Simulation summary

We ran r2SCAN on UPa<sub>3</sub>K<sub>4</sub>O<sub>12</sub> (Im-3m, no. 229) and found that its number of electrons in occupied 6d states per U atom is 1.6, its occupied U 6d band centre relative to the VBM is -4.47 eV, its number of electrons in occupied 5f states per U atom is 2.6, its occupied U 5f band centre relative to the VBM is -2.02 eV, its number of electrons in occupied 2p states per O atom is 4.7 and its occupied O 2p band centre relative to the VBM is -3.57 eV.
When PtCuBa<sub>2</sub>O<sub>6</sub> (P-3m1, no. 164) is calculated with r2SCAN, the bandgap calculated with spin–orbit coupling (SOC) is 0.00 eV.
When ScTaRh2Sb2 (Pmn21) is calculated with r2SCAN, the energy above the hull (EAH) is 0.0 meV atom⁻¹, the E<sub>coh</sub> per atom is 5.57 eV/atom, the mass density is 9.34 g/cm^3 and the formation energy per atom including spin-orbit coupling is -0.904 eV/atom.
We ran r2SCAN on ScFeGa2 (Pnma) and found that its local magnetic moment on Sc is -0.11 μ_B and its local magnetic moment on Fe is 2.70 μ_B.
We ran r2SCAN on ZnTiHf (P4/mmm, no. 123) and found that its ⟨q<sub>Bader</sub>⟩(Hf) is 0.24 e, its ⟨q<sub>Bader</sub>⟩(Ti) is 0.89 e and its ⟨q<sub>Bader</sub>⟩(Zn) is -1.14 e.
We ran r2SCAN+rVV10 on anti-Th3P4-type Yb<sub>4</sub>As<sub>3</sub> and found that its number of electrons in occupied 5d states per Yb atom is 1.7, its number of electrons in occupied 4f states per Yb atom is 13.7, its band center ε_4f − E<sub>F</sub> of occupied Yb states is -0.48 eV, its number of electrons in occupied 4s states per As atom is 1.3, its band center ε_4s − E<sub>F</sub> of occupied As states is -10.74 eV and its number of electrons in occupied 4p states per As atom is 3.8.
When PtRhGd (Imma, no. 74) is calculated with r2SCAN, the ΔH<sub>f</sub> is -0.96 eV/atom.
We ran r2SCAN on Sn<sub>3</sub>NiZr<sub>5</sub> (P6<sub>3</sub>/mcm, no. 193) and found that its bulk modulus is 117 GPa.
When AuPdSb (I4mm, no. 107) is calculated with r2SCAN, the interband ε<sub>2</sub> at 0.5 eV is 42, the interband ε<sub>2</sub> at 0.75 eV is 30, the interband ε<sub>2</sub> at 1 eV is 27, the interband ε<sub>2</sub> at 1.25 eV is 22, the interband ε<sub>2</sub> at 1.5 eV is 21 and the interband ε<sub>2</sub> at 2 eV is 19.
When Ba<sub>2</sub>CmTaO<sub>6</sub> (R-3, no. 148) is calculated with r2SCAN, the ΔH<sub>f</sub> is -3.35 eV/atom.
We ran r2SCAN+rVV10 on ReCs<sub>2</sub>Br<sub>2</sub>Cl<sub>4</sub> (I4/mmm, no. 139) and found that its largest magnetic moment from the spin density integrated over an atomic sphere is 1.83 μ_B.
When Cr3P (Pm-3n) is calculated with r2SCAN, the interband ε<sub>2</sub> at 3 eV is 25 and the interband ε<sub>2</sub> at 5 eV is 7.1.
When OsErB<sub>2</sub> (Pnma, no. 62) is calculated with r2SCAN, the number of electrons in occupied 5d states per Er atom is 2.2, the band center ε_5d − E<sub>F</sub> of occupied Er states is -3.21 eV, the number of electrons in occupied 5d states per Os atom is 6.8, the band center ε_5d − E<sub>F</sub> of occupied Os states is -3.26 eV, the number of electrons in occupied 2p states per B atom is 2.5 and the band center ε_2p − E<sub>F</sub> of occupied B states is -4.42 eV.
We ran r2SCAN on SnAg<sub>4</sub> (I4/m, no. 87) and found that its real part of the dielectric function at 633 nm is -16 and its imaginary part of the dielectric function at 633 nm is 16.
When Cu2O3 (Fdd2) is calculated with HSE06, the calculated bandgap energy is 1.54 eV.
When InK<sub>4</sub>I<sub>5</sub> (R-3m, no. 166) is calculated with r2SCAN+rVV10, the number of electrons in occupied 3p states per K atom is 6.0, the occupied K 3p band centre relative to the VBM is -13.26 eV, the number of electrons in occupied 5s states per In atom is 2.0, the occupied In 5s band centre relative to the VBM is -2.44 eV, the number of electrons in occupied 5p states per In atom is 0.9 and the number of electrons in occupied 5p states per I atom is 5.6.